DFT results

With GGA-PBEsol, we obtain for BaHfS3 [Pnma] a volume of 24.0 Å3/atom.

With r²SCAN+D3(BJ), we obtain for Te substituting for P (next to 4 In) in InGaP2 [P-4m2] (1 in 12) (remark: doubtful: it includes the strain energy of another functional's geometry) an energy of substitution of 1.38 eV.

Calculations on a thin film exposing the (100) face of PtIr2Fe (t ≈ 8 Å, outermost Fe atoms replaced with Mn) with HSE yield a net spin moment of 1.10 μB/atom.

Calculations on Sr2CN2ClBr [Cm] with DFT-LDA (remark: doubtful: it includes the strain energy of another functional's geometry) yield a formation energy per atom of -1.72 eV atom⁻¹.

With GGA-PBEsol, we obtain for Au substituting for Pt in C15 LaPt2 [Fd-3m] (1 in 16) an energy of substitution of 0.85 eV.

With r²SCAN, we obtain for Cu substituting for Pd in RaPdO3 [P63mc] (1 in 6) a M_tot per cell of 1 μB and a maximum site-projected spin moment of 0.582 μB.

Calculations on Ag substituting for Cu in chalcopyrite CuGaTe2 [I-42d] (10% Ag) with HSE yield a lattice constant a of 6.090 Å, a unit-cell parameter c of 12.06 Å, a mean dopant-site bond length (CN = 4) of 2.753 Å and a ΔV/V (per-atom volumes) of 1.132 %.

With GGA-PBEsol, we obtain for Ni3Cu4Mo [Pmm2] a volume of 11.6 Å3/atom.

Calculations on a sheet of TiMn2S6 with r²SCAN yield an E_vac − E_VBM of 5.97 eV.

Calculations on a thin film exposing the (10-10) face of Ni2YGe (thickness t ≈ 10 Å (ordered-cell indices), Co substitution at the outermost Ni sites) with GGA-PBEsol yield a density of states within about 0.2 eV of the Fermi energy of 0.903 states/eV per atom, a DOS spin polarization near E_F of -26.16 % and a maximum site-projected spin moment of 1.001 μB.

Calculations on TlHg2WF6 [Immm] with TM yield a density of states within about 0.4 eV of the Fermi energy of 0.826 states/eV per atom.

Calculations on a (110)-oriented surface of Al2AuSc3 [P4/mmm] (thickness t = 9.6 Å) with GGA-PBEsol yield an E_surf of 1.42 J m-2.

Calculations on Ga9TeSe5S3 [P31m] (middle dopant pair) with HSE06+D3 (remark: doubtful: the reference from which the result counts may be unsound) yield a pair binding energy (negative = bound) of -0.039 eV.

Calculations on the (11-20) surface of CrMoCN [P-3m1] (4.1 Å film) with HSE yield a calculated energy gap of 0.00 eV.

With r²SCAN, we obtain for Mn substituting for Si in Y5Si3 [P63/mcm] (1 in 12) a lattice constant a of 8.477 Å, a unit-cell parameter c of 6.388 Å, a mean dopant-site bond length (CN = 11) of 3.196 Å and a ΔV/V (per-atom volumes) of 0.531 %.

With r²SCAN, we obtain for the (001) surface of Pd4Cu3In2 [C2/m] (15.9 Å film) a ⟨d_NN⟩ of 2.619 Å, a z_max − z_min of the slab's atomic positions of 14.69 Å and a minimum nearest-neighbour distance of 2.479 Å.